Computed values

La₂O₂(SeO₄) (No. 15) | r²SCAN | highest polar longitudinal frequency: 915 cm-1
CaH₂P₂O₇ (No. 15) | r²SCAN | highest polar longitudinal frequency: 2923 cm-1